- Pb5As4 [P-3m1]: optB86b-vdW theoretical density 8.93 g/cm^3, ΔE vs. competing phases 57 meV atom⁻¹, DOS at the Fermi level 0.41 per eV per atom
- WO3 [P63]: r²SCAN+U theoretical density 6.45 g/cm^3, ΔE vs. competing phases 10 meV atom⁻¹ [expt.: WO3 (P21/c): density = 7.16 g/cm³]
- MgV2O6 [C2/c]: r²SCAN+U theoretical density 2.59 g/cm^3
- CdInGaGeN4 [P1]: DFT-r2SCAN theoretical density 6.67 g/cm^3, ΔE vs. competing phases 42 meV atom⁻¹, energy of cohesion 3.87 eV atom⁻¹
- MgNb2O6 [R3]: DFT-r2SCAN theoretical density 4.62 g/cm^3, ΔE vs. competing phases 75 meV atom⁻¹, energy of cohesion 6.42 eV atom⁻¹ [expt.: MgNb2O6 (magnocolumbite, Pbcn): density = 4.99 g/cm³]
- Cs(OF2)(PF6) [P-1]: r²SCAN+rVV10 theoretical density 3.33 g/cm^3, ΔE vs. competing phases 34 meV atom⁻¹, energy of cohesion 3.54 eV atom⁻¹
- YWN3 [R3c]: DFT-r2SCAN theoretical density 8.55 g/cm^3, ΔE vs. competing phases 46 meV atom⁻¹, energy of cohesion 6.47 eV atom⁻¹
- Mg2NiZn [Fm-3m]: DFT-r2SCAN theoretical density 4.72 g/cm^3, ΔE vs. competing phases 106 meV atom⁻¹, energy of cohesion 2.47 eV atom⁻¹, DOS at the Fermi level 0.36 per eV per atom
- B22P3S4 [P-3m1]: DFT-r2SCAN theoretical density 2.51 g/cm^3, ΔE vs. competing phases 9 meV atom⁻¹, energy of cohesion 5.81 eV atom⁻¹
- Ag2PbSe3 [Cmc2_1]: r²SCAN+rVV10 theoretical density 6.43 g/cm^3, energy of cohesion 3.06 eV atom⁻¹, DOS at the Fermi level 0.033 per eV per atom
- Nb5As4 [I4/m]: DFT-r2SCAN theoretical density 7.46 g/cm^3, ΔE vs. competing phases 30 meV atom⁻¹, energy of cohesion 5.56 eV atom⁻¹, DOS at the Fermi level 0.34 per eV per atom
- CaCo2Cu2 [I4/mmm]: DFT-r2SCAN theoretical density 6.07 g/cm^3, ΔE vs. competing phases 345 meV atom⁻¹, energy of cohesion 3.58 eV atom⁻¹, DOS at the Fermi level 0.58 per eV per atom